## Zr2TiNiPd3As4 (Pm)
r²SCAN results
free-carrier plasma frequency: 1.16 eV
√⟨v_F²⟩: 2.61 ×10⁵ m/s
ρλ: 98.4 ×10⁻¹⁶ Ω m²
lowest free-carrier plasma energy: 1.02 eV
highest plasma frequency ω_p in any direction: 1.28 eV
resistivity–mean free path product along the best axis: 85.4 ×10⁻¹⁶ Ω m²

## orthorhombic VW₃Mo₂ (Cmmm)
r²SCAN results
free-carrier plasma frequency: 6.50 eV
√⟨v_F²⟩: 7.52 ×10⁵ m/s
ρλ: 9.33 ×10⁻¹⁶ Ω m²
lowest free-carrier plasma energy: 6.40 eV
highest plasma frequency ω_p in any direction: 6.59 eV
resistivity–mean free path product along the best axis: 8.96 ×10⁻¹⁶ Ω m²

## ZrNbW6 (P4/mmm)
r²SCAN results
free-carrier plasma frequency: 7.04 eV
√⟨v_F²⟩: 8.17 ×10⁵ m/s
ρλ: 8.62 ×10⁻¹⁶ Ω m²
lowest free-carrier plasma energy: 6.99 eV
highest plasma frequency ω_p in any direction: 7.14 eV
resistivity–mean free path product along the best axis: 8.35 ×10⁻¹⁶ Ω m²

## tetragonal PrPdIn₂ (I4mm)
r²SCAN results
free-carrier plasma frequency: 1.29 eV
√⟨v_F²⟩: 1.87 ×10⁵ m/s
ρλ: 60.1 ×10⁻¹⁶ Ω m²
lowest free-carrier plasma energy: 1.21 eV
highest plasma frequency ω_p in any direction: 1.45 eV
resistivity–mean free path product along the best axis: 50.5 ×10⁻¹⁶ Ω m²

## orthorhombic Lu₃Cu₃Ga₈ (Immm)
r²SCAN results
free-carrier plasma frequency: 3.18 eV
√⟨v_F²⟩: 4.62 ×10⁵ m/s
ρλ: 26.0 ×10⁻¹⁶ Ω m²
lowest free-carrier plasma energy: 3.06 eV
highest plasma frequency ω_p in any direction: 3.39 eV
resistivity–mean free path product along the best axis: 22.6 ×10⁻¹⁶ Ω m²

## tetragonal SrPdZnSi₂ (I4̄m2)
r²SCAN results
free-carrier plasma frequency: 5.18 eV
√⟨v_F²⟩: 7.90 ×10⁵ m/s
ρλ: 15.1 ×10⁻¹⁶ Ω m²
lowest free-carrier plasma energy: 5.06 eV
highest plasma frequency ω_p in any direction: 5.42 eV
resistivity–mean free path product along the best axis: 13.4 ×10⁻¹⁶ Ω m²

## monoclinic Ba₂In₂Sn₇ (C2/m)
r²SCAN results
free-carrier plasma frequency: 2.62 eV
√⟨v_F²⟩: 4.80 ×10⁵ m/s
ρλ: 37.6 ×10⁻¹⁶ Ω m²
lowest free-carrier plasma energy: 2.24 eV
highest plasma frequency ω_p in any direction: 2.99 eV
resistivity–mean free path product along the best axis: 30.5 ×10⁻¹⁶ Ω m²

## monoclinic ZrTa₅Ru₆ (P2/m)
r²SCAN results
free-carrier plasma frequency: 4.28 eV
√⟨v_F²⟩: 4.23 ×10⁵ m/s
ρλ: 12.5 ×10⁻¹⁶ Ω m²
lowest free-carrier plasma energy: 3.51 eV
highest plasma frequency ω_p in any direction: 4.66 eV
resistivity–mean free path product along the best axis: 10.3 ×10⁻¹⁶ Ω m²

## Mg3Pd12Ag (P4/mmm)
r²SCAN results
free-carrier plasma frequency: 5.20 eV
√⟨v_F²⟩: 4.05 ×10⁵ m/s
ρλ: 9.24 ×10⁻¹⁶ Ω m²
lowest free-carrier plasma energy: 5.03 eV
highest plasma frequency ω_p in any direction: 5.29 eV
resistivity–mean free path product along the best axis: 9.01 ×10⁻¹⁶ Ω m²

## orthorhombic Ta₃V₂W (Cmmm)
r²SCAN results
free-carrier plasma frequency: 2.95 eV
√⟨v_F²⟩: 2.56 ×10⁵ m/s
ρλ: 16.8 ×10⁻¹⁶ Ω m²
lowest free-carrier plasma energy: 2.57 eV
highest plasma frequency ω_p in any direction: 3.18 eV
resistivity–mean free path product along the best axis: 14.8 ×10⁻¹⁶ Ω m²

## orthorhombic Y₂RhIrGa (Imm2)
r²SCAN results
free-carrier plasma frequency: 3.52 eV
√⟨v_F²⟩: 4.35 ×10⁵ m/s
ρλ: 19.3 ×10⁻¹⁶ Ω m²
lowest free-carrier plasma energy: 2.37 eV
highest plasma frequency ω_p in any direction: 4.88 eV
resistivity–mean free path product along the best axis: 11.5 ×10⁻¹⁶ Ω m²

## monoclinic TaV₆Mo₂ (C2/m)
r²SCAN results
free-carrier plasma frequency: 5.05 eV
√⟨v_F²⟩: 3.44 ×10⁵ m/s
ρλ: 7.22 ×10⁻¹⁶ Ω m²
lowest free-carrier plasma energy: 4.06 eV
highest plasma frequency ω_p in any direction: 6.38 eV
resistivity–mean free path product along the best axis: 4.54 ×10⁻¹⁶ Ω m²

## tetragonal La₆AuZn (I4/mmm)
r²SCAN results
free-carrier plasma frequency: 3.00 eV
√⟨v_F²⟩: 3.71 ×10⁵ m/s
ρλ: 21.8 ×10⁻¹⁶ Ω m²
lowest free-carrier plasma energy: 1.01 eV
highest plasma frequency ω_p in any direction: 3.60 eV
resistivity–mean free path product along the best axis: 15.3 ×10⁻¹⁶ Ω m²

## hcp hafnium (P6₃/mmc)
r²SCAN results
free-carrier plasma frequency: 4.20 eV
√⟨v_F²⟩: 4.99 ×10⁵ m/s
ρλ: 14.5 ×10⁻¹⁶ Ω m²
lowest free-carrier plasma energy: 4.16 eV
highest plasma frequency ω_p in any direction: 4.22 eV
resistivity–mean free path product along the best axis: 13.8 ×10⁻¹⁶ Ω m²

## cubic La₄Si₃ (I4̄3d)
r²SCAN results
free-carrier plasma frequency: 0.46 eV
√⟨v_F²⟩: 3.33 ×10⁵ m/s
ρλ: 834 ×10⁻¹⁶ Ω m²

## tetragonal CaSnSe₂F (P4/nmm)
r²SCAN+rVV10 results
free-carrier plasma frequency: 4.14 eV
√⟨v_F²⟩: 10.9 ×10⁵ m/s
ρλ: 31.5 ×10⁻¹⁶ Ω m²
lowest free-carrier plasma energy: 0.13 eV
highest plasma frequency ω_p in any direction: 5.07 eV
resistivity–mean free path product along the best axis: 21.0 ×10⁻¹⁶ Ω m²

## Tb6FeSb2 (P-62m)
r²SCAN+rVV10 results
free-carrier plasma frequency: 2.02 eV
√⟨v_F²⟩: 2.39 ×10⁵ m/s
ρλ: 31.5 ×10⁻¹⁶ Ω m²
lowest free-carrier plasma energy: 1.92 eV
highest plasma frequency ω_p in any direction: 2.22 eV
resistivity–mean free path product along the best axis: 25.5 ×10⁻¹⁶ Ω m²

## trigonal La₂Au₆Zn (P3̄m1)
r²SCAN results
free-carrier plasma frequency: 4.72 eV
√⟨v_F²⟩: 6.75 ×10⁵ m/s
ρλ: 15.9 ×10⁻¹⁶ Ω m²
lowest free-carrier plasma energy: 4.65 eV
highest plasma frequency ω_p in any direction: 4.76 eV
resistivity–mean free path product along the best axis: 15.8 ×10⁻¹⁶ Ω m²

## orthorhombic MgRu₆Ga₅ (Immm)
r²SCAN results
free-carrier plasma frequency: 5.55 eV
√⟨v_F²⟩: 4.51 ×10⁵ m/s
ρλ: 8.12 ×10⁻¹⁶ Ω m²
lowest free-carrier plasma energy: 5.21 eV
highest plasma frequency ω_p in any direction: 5.92 eV
resistivity–mean free path product along the best axis: 7.37 ×10⁻¹⁶ Ω m²

## MoAlGe (P3212)
r²SCAN results
free-carrier plasma frequency: 2.75 eV
√⟨v_F²⟩: 2.53 ×10⁵ m/s
ρλ: 18.2 ×10⁻¹⁶ Ω m²
lowest free-carrier plasma energy: 2.32 eV
highest plasma frequency ω_p in any direction: 3.45 eV
resistivity–mean free path product along the best axis: 12.6 ×10⁻¹⁶ Ω m²

## tetragonal Sr₂Zn₅Ga₃ (P4̄m2)
r²SCAN results
free-carrier plasma frequency: 5.39 eV
√⟨v_F²⟩: 7.28 ×10⁵ m/s
ρλ: 13.0 ×10⁻¹⁶ Ω m²
lowest free-carrier plasma energy: 4.64 eV
highest plasma frequency ω_p in any direction: 5.73 eV
resistivity–mean free path product along the best axis: 11.2 ×10⁻¹⁶ Ω m²

## MgPd5Ag2 (I4/mmm)
r²SCAN results
free-carrier plasma frequency: 4.77 eV
√⟨v_F²⟩: 4.36 ×10⁵ m/s
ρλ: 12.6 ×10⁻¹⁶ Ω m²
lowest free-carrier plasma energy: 4.04 eV
highest plasma frequency ω_p in any direction: 5.09 eV
resistivity–mean free path product along the best axis: 10.9 ×10⁻¹⁶ Ω m²

## monoclinic Ba₂AgZn₆Al (C2/m)
r²SCAN results
free-carrier plasma frequency: 3.15 eV
√⟨v_F²⟩: 4.45 ×10⁵ m/s
ρλ: 23.8 ×10⁻¹⁶ Ω m²
lowest free-carrier plasma energy: 2.40 eV
highest plasma frequency ω_p in any direction: 3.47 eV
resistivity–mean free path product along the best axis: 19.9 ×10⁻¹⁶ Ω m²

## NaAuIn2 (Cmcm)
r²SCAN results
free-carrier plasma frequency: 4.90 eV
√⟨v_F²⟩: 8.14 ×10⁵ m/s
ρλ: 18.0 ×10⁻¹⁶ Ω m²
lowest free-carrier plasma energy: 3.73 eV
highest plasma frequency ω_p in any direction: 5.42 eV
resistivity–mean free path product along the best axis: 15.2 ×10⁻¹⁶ Ω m²